First-principles data

crystal; space group; system; theory; result
tetragonal NiZn4(121); I4/m; -; r²SCAN; "OH adsorption energy using the regularized-restored SCAN (r²SCAN) functional -0.27 eV; meta-GGA (r2SCAN) adsorption energy for *Cl -0.97 eV; r²SCAN adsorption energy difference ΔE_Cl − ΔE_OH -0.698 eV"
tetragonal La2TiPd9(001); P4/mmm; -; r²SCAN; OH adsorption energy using the regularized-restored SCAN (r²SCAN) functional -1.39 eV
Nb3Al3C; Fd-3m; (111) surface; r²SCAN; "OH adsorption energy using the regularized-restored SCAN (r²SCAN) functional -1.87 eV; meta-GGA (r2SCAN) adsorption energy for *Cl -2.65 eV; r²SCAN adsorption energy difference ΔE_Cl − ΔE_OH -0.777 eV"
rhombohedral Mg3Pd4Sb(0001); R-3m; slab: large; r²SCAN; "OH adsorption energy using the regularized-restored SCAN (r²SCAN) functional -0.54 eV; OOH adsorption energy using the regularized-restored SCAN (r²SCAN) functional 2.86 eV; adsorption energy of OH relative to that of OOH at the r²SCAN level -3.397 eV"